Calculated properties

r²SCAN run on Ca at the symmetric Σ7 [-111] tilt grain boundary on the (321) plane in bcc Mo, replacing Mo at the most compressed boundary site, coverage of one solute atom per 0.93 nm² (remark: this method missed its lab check) finished: segregation energy relative to a substitutional site in bulk Mo (negative = favorable segregation) = -0.05 eV